Within HSE06, hexagonal Lu7Ag6F27 (P-6) is found to have a formation energy of -3.27 eV/atom.